{"formula": "trigonal Ge2Sb2Te5 (0001)/hexagonal Na3As (0001) heterojunction", "xc": "r2SCAN+rVV10 with HSE06 band edges", "VBM of the film relative to the substrate [eV]": -0.10, "CBM of the film relative to the substrate [eV]": -0.49}
{"formula": "In0.8Ti0.2O1.6 deposited on GaN", "xc": "DFT-r2SCAN", "remark": "a learned potential made the glass", "density of the dielectric [g/cm^3]": 5.986, "optical permittivity of the dielectric": 4.390}
{"formula": "cubic C (110)/rhombohedral Ba2BiSbO6 (10-14) interface", "xc": "r2SCAN+rVV10", "shortest interfacial contact distance [Å]": 1.37}
{"formula": "C15 MgCu2 (111)/cubic GeTe (111)", "xc": "r2SCAN+rVV10 with HSE06 band edges", "remark": "this method failed a lab check: a barrier's change between two metals on one substrate", "electron Schottky barrier [eV]": 0.37, "hole Schottky barrier [eV]": -0.09}
{"formula": "MoSeS/PtSe2 heterobilayer", "xc": "r2SCAN+rVV10 with HSE06 band edges", "remark": "this method failed a lab check: barrier for holes", "VBM of the bottom layer relative to the top layer [eV]": 0.423}
{"formula": "TiCu2Al deposited on 3C-SiC (110)", "xc": "r2SCAN with HSE06 band edges", "remark": "this method failed its lab check", "electron Schottky barrier [eV]": 0.70, "hole Schottky barrier [eV]": 1.52}
{"formula": "β-Ga1.5Al0.5O3/β-Al1.25In0.25Ga0.5O3 on a (010) β-Ga2O3 substrate", "xc": "a dielectric-dependent hybrid with spin–orbit coupling", "remark": "this method failed a lab check: barrier for holes", "VBM of the first layer relative to the second layer [eV]": 0.200}
{"formula": "Pt (111)/rutile-structured SiO2 (100) interface", "xc": "r2SCAN+rVV10", "remark": "this method failed a lab check: a work of adhesion's change between two substrates", "W_sep [J/m2]": 0.44, "W_adh (upper limit 2 × metal surface energy) [J/m2]": 0.44, "Young's contact angle [deg]": 142}
{"formula": "orthorhombic KAuO2 (001)/cubic Gd2O3 (110) heterojunction", "xc": "r2SCAN+rVV10 with HSE06 band edges", "remark": "4f levels left out", "VBM of the film relative to the substrate [eV]": 0.81, "CBM of the film relative to the substrate [eV]": -1.68}
{"formula": "orthorhombic TiSi (110)/half-Heusler TmNiSb (110) interface", "xc": "r2SCAN+rVV10", "shortest interfacial contact distance [Å]": 2.36, "interface dipole Δ [eV]": 0.48}
{"formula": "CoGa deposited on GaN (000-1)", "xc": "DFT-r2SCAN", "energy per unit interface area [J/m2]": 0.97}
{"formula": "Pb deposited on InAlP2 (001)", "xc": "DFT-r2SCAN", "energy per unit interface area [J/m2]": 0.60}